Calculated properties

transition-state theory on r²SCAN+rVV10 with PBEsol's prefactor gives the Cr monomer at an A step (square microfacet) on Rh(111) (remark: this method missed its lab check on barriers; the slab's magnetism may be an artefact) a rate per path of descending the step by a hop (25 °C) of 63000 s⁻¹, a rate per path of descending the step by a hop (100 °C) of 2.3e+06 s⁻¹, a rate per path of descending the step by a hop (250 °C) of 1.4e+08 s⁻¹ and a rate per path of descending the step by a hop (400 °C) of 1.3e+09 s⁻¹.
transition-state theory on PBEsol with r²SCAN+rVV10's prefactor predicts that a single In adatom at a triangular-microfacet step edge (B step) on the (111) face of Ir (remark: the same calculation in r2SCAN+rVV10 missed its lab check on barriers) has a rate per path of descending the step by a hop (25 °C) of 1.2e+09 s⁻¹, a rate per path of descending the step by a hop (100 °C) of 4.6e+09 s⁻¹, a rate per path of descending the step by a hop (250 °C) of 2.2e+10 s⁻¹ and a rate per path of descending the step by a hop (400 °C) of 5.2e+10 s⁻¹.
transition-state theory on RPBE with PBEsol's prefactor predicts that a single Ag adatom at an A step (with a square microfacet) of Pd(111) (remark: the same calculation in r2SCAN+rVV10 missed its lab check on barriers; the slab's magnetism may be an artefact) has a rate per path of descending the step by a hop (25 °C) of 4.7e+06 s⁻¹, a rate per path of descending the step by a hop (100 °C) of 6e+07 s⁻¹, a rate per path of descending the step by a hop (250 °C) of 1.1e+09 s⁻¹ and a rate per path of descending the step by a hop (400 °C) of 5.5e+09 s⁻¹.
transition-state theory on PBEsol with r²SCAN+rVV10's prefactor gives Bi adatom at a close-packed Au(100) step (remark: the same calculation in r2SCAN+rVV10 missed its lab check on barriers) a rate per path of descending the step by a hop (25 °C) of 6.8e-08 s⁻¹, a rate per path of descending the step by a hop (100 °C) of 0.00054 s⁻¹, a rate per path of descending the step by a hop (250 °C) of 15 s⁻¹ and a rate per path of descending the step by a hop (400 °C) of 4400 s⁻¹.
transition-state theory on RPBE with r²SCAN+rVV10's prefactor predicts that a single Re adatom at a B-type step on Re(0001) (remark: the same calculation in r2SCAN+rVV10 missed its lab check on barriers) has a rate per path of descending the step by a hop (25 °C) of 4.5e-09 s⁻¹, a rate per path of descending the step by a hop (100 °C) of 7e-05 s⁻¹, a rate per path of descending the step by a hop (250 °C) of 4.2 s⁻¹ and a rate per path of descending the step by a hop (400 °C) of 1800 s⁻¹.
transition-state theory on PBEsol with r²SCAN+rVV10's prefactor predicts that the Mo monomer at an A step (square microfacet) on Os(0001) (remark: the same calculation in r2SCAN+rVV10 missed its lab check on barriers) has a rate per path of descending the step by a hop (25 °C) of 2.1e-08 s⁻¹, a rate per path of descending the step by a hop (100 °C) of 0.00026 s⁻¹, a rate per path of descending the step by a hop (250 °C) of 12 s⁻¹ and a rate per path of descending the step by a hop (400 °C) of 4900 s⁻¹.